PBEsol gives VGe2 (I4/mmm, tetragonal) a ΔE_f of -0.22 eV atom⁻¹.

mBEEF predicts that ordered Ta0.5Nb0.5Pt (C2/m, monoclinic) (remark: doubtful: it includes the strain energy of another functional's geometry) has a ΔE_f of -0.73 eV atom⁻¹.

MS-PBEl predicts that TaRhIr2 (P4/mmm, tetragonal) (remark: doubtful: it includes the strain energy of another functional's geometry) has a ΔE_f of -0.70 eV atom⁻¹.

HSE06 predicts that CaCdHf2O6 (Imm2, orthorhombic) (remark: doubtful: it includes the strain energy of another functional's geometry) has a ΔE_f of -3.09 eV atom⁻¹.